Simulation summary

| compound | space group | case | method | remark | result |
|---|---|---|---|---|---|
| hexagonal CaPd₂Al₃ | P6/mmm, no. 191 | structure optimized with r2SCAN | r²SCAN + spin-orbit coupling | - | Fermi velocity averaged over the Fermi surface 6.36 ×10⁵ m/s |
| decomposition of surface-bound Mo(cyclo-CCHCHCHCHCH)(C₆H₆) to adsorbed Mo(C₆H₆) and adsorbed cyclo-CCHCHCHCHCH on molybdenum (110) | - | - | RPBE//rev-vdW-DF2 | the barrier may be too low, as DFT didn't follow the whole path; the barrier may be far too high, as the path may not begin at the reactant's lowest pose | reaction barrier measured from the adsorbed reactant 0.38 eV |
| HfO₂ on InGaZnO₄ (both amorphous) | - | O atom (bonded to 3 In at 2.08 to 2.29 Å; 2.6 Å from the defect's centre; 4.2 Å into the amorphous InGaZnO4 from the interface) at an O vacancy (charge 0; 5.2 Å into the amorphous InGaZnO4 from the interface) in a stack | HSE06 | one small model of the interface | IAO partial charge on O in the ground state -0.84 e |
| zincblende BP | F4̄3m, no. 216 | substitutional silicon impurity at the phosphorus site, charge -1, defect conc. 1E20 cm-3, w/o free-carrier scattering | HSE06 (partly with r²SCAN force constants) + T-matrix and Boltzmann transport | the same calculation in r2SCAN missed its lab check on dopants that give free carriers; the change in the bonds probably reaches beyond the atoms calculated | reduction in lattice thermal conductivity at room temperature 7.4 %; Δ(1/κ) at room temperature 0.15 m K/kW |
| clean Rh(111) | - | Si atom (bonded to N and 3 C) of intact adsorbed SiMe3(NMe2), adsorbate coverage of 1.01 per nm² | r²SCAN ΔSCF on r²SCAN+rVV10 geometries | not checked against measurements | initial-state part of the Si 2p3/2 shift (relative to Si bonded to N and 3 C in gaseous SiMe3(NMe2), after adding the adsorbate-free surface's work function) 2.08 eV |
| RuAl(110) at a terrace Cl density of 1.0 per nm² | - | etch step *AlCl2 + *Cl → AlCl3(g) (the Al is an adatom, and takes Cl from the terrace), 1.00 nm² supercell | r²SCAN+rVV10 | not checked against measurements; r2SCAN+rVV10's magnetism here may be an artefact | overall reaction energy to the desorbed products 2.67 eV; ΔEr for forming the adsorbed products, before they desorb 0.11 eV; ΔE_des of the gaseous product 2.55 eV |
| amorphous HfO2 with 6.7 OH per nm² | - | reaction O-H* + RuCpEt(CO)2 → O-RuEt(CO)2* + CpH (RuCpEt(CO)2 = dicarbonyl(cyclopentadienyl)(ethyl)ruthenium), 1.19 nm² cell | rev-vdW-DF2//r²SCAN+rVV10 | not checked against measurements; one patch of a glass that a learned potential made | ΔEr for forming the adsorbed products from the non-interacting reactants -0.10 eV; ΔE, separated reactants → separated products 0.40 eV; E(separated products) − E(separated reactants), with the surface annealed 0.23 eV; energy required to desorb the gaseous product 0.50 eV |
| reaction Ru(acac)2(CO)2(g) + 18 N2O(g) → Ru(s) + 12 CO2(g) + 7 H2(g) + 18 N2(g) | - | acac: acetylacetonate | ωB97M(2) with measured sublimation enthalpies | the same calculation in ωB97M-V missed its lab check | reaction enthalpy at 298 K -52.49 eV |
| amorphous indium gallium zinc oxide with an atomic ratio of In:Ga:Zn = 4:2:3 | - | O atom (bonded to 3 In and 1 Ga; 3.25 Å from the defect) at interstitial H (charge -1; as a hydroxyl; nearest metals Ga at 2.4 Å, Zn at 2.5 Å, Ga at 2.8 Å, Ga at 2.9 Å and In at 3.0 Å) | r2SCAN | not checked against measurements; a learned potential made the glass; it may ionize in a larger cell; metals trap two of the electrons, and in HSE06 such forms are almost never as stable as charge +1; includes a lasting rearrangement of the glass; without the cell's charged background, about 0.2 eV higher per unit of positive charge; with the core hole its sign may differ | initial-state O 1s binding energy relative to the average for oxygen in the defect-free film 0.50 eV; ΔEB(O 1s, initial state) with respect to the same site in the defect-free cell 0.08 eV |
| amorphous indium gallium zinc oxide with an atomic ratio of In:Ga:Zn = 3:1:2 | - | In atom (with a share of the trapped electrons; neighbours O at 2.15, 2.20, 2.24, 2.25 and 2.27 Å; nearest metal In at 3.13 Å; 1.78 Å from the defect) at an O vacancy (charge 0; the missing O was bonded to 3 In; nearest metals In at 1.8 Å, In at 1.8 Å, In at 2.1 Å, Ga at 3.6 Å and Zn at 3.7 Å) | LAK on r²SCAN geometries | such values missed their lab check, which had only other elements; a learned potential made the glass | ¹¹⁵In quadrupole coupling C_Q (eQV_zz/h) -100 MHz; η (EFG) 0.87 |
| amorphous InGaZnO4 | - | Ga atom (bonded to 4 O; 3.23 Å from the defect) at interstitial H (charge -1; as H on metal; nearest metals In at 1.8 Å, Zn at 2.0 Å, Ga at 2.9 Å, Ga at 3.0 Å and Ga at 3.2 Å) | r2SCAN | such values missed their lab check; a learned potential made the glass; usually not the lowest form at this charge; includes a lasting rearrangement of the glass | ⁷¹Ga quadrupolar coupling constant C_Q 14.8 MHz; η (EFG) 0.26 |
| SiO₂ layer on the (110) surface of silicon | - | Si atom (bonded to 1 H at 1.52 Å, 1 O at 1.72 Å and 3 Si at 2.35 to 2.43 Å; bonded to the added H; 0.5 Å into the Si from the interface) at interstitial H (charge -1; 0.1 Å into the Si from the interface) in a stack | HSE06 | one small model of the interface | IAO partial charge on Si in the ground state 0.48 e |
| gaseous Zr(iPr)(OMe)3 | - | name: isopropyltrimethoxozirconium | binary-encounter-Bethe (BEB) theory on Hartree-Fock orbitals with an ωB97M-V threshold | not checked against measurements; Hartree-Fock's electronic state may differ from DFT's | electron-impact total ionization cross section (TICS) at 50 eV 23.2 Å²; electron-impact total ionization cross section (TICS) at 70 eV 25.1 Å²; electron-impact total ionization cross section (TICS) at 100 eV 24.9 Å²; electron-impact total ionization cross section (TICS) at 200 eV 20.3 Å²; electron-impact total ionization cross section (TICS) at 500 eV 12.1 Å²; electron-impact total ionization cross section (TICS) at 1000 eV 7.42 Å² |
| dimerized 2×1 (100) surface of Si₀.₅Ge₀.₅ with one hydrogen atom chemisorbed on each dimer atom | - | band of the bend of GeH bonded to Ge and two Si (2 modes per cell) at the reacting site after the step Si-H* + Hf(NMe2)4 → Si-Hf(NMe2)3* + HNMe2, 1.2 nm² surface cell | r²SCAN+rVV10 | one random arrangement of the alloy; the product may have lower forms | harmonic vibrational frequency of the band's lowest mode 550 cm⁻¹; harmonic wavenumber of the highest mode in the band 576 cm⁻¹ |
| clean W(110) | - | inhibitor layer of butyl(dimethylamino)dimethylsilane (bound by SiMe2(nBu)(NMe2) → SiC8H20N* + ½ H2), surface cell area 1.48 nm² | rev-vdW-DF2//r²SCAN+rVV10 | r2SCAN+rVV10 missed its lab check on layers' densities and losses | coverage at saturation, defined by site exhaustion or by further molecules gaining over 1.5 eV less than the first 2.0 molecules per nm² |
| a free-standing (100) film of 8 cation layers cut from antipolar orthorhombic (Pbca) Hf0.5Zr0.5O2 | - | indexed on a 10.0 × 5.2 × 5.1 Å cell, Hf and Zr in alternate planes, bare | r²SCAN+rVV10 | not checked against measurements; the k-mesh can miss a band edge | ionisation potential averaged over the two faces 7.40 eV; average electron affinity (EA) of the top and bottom surfaces 3.28 eV; theoretical Eg (counting any surface states) 4.1 eV |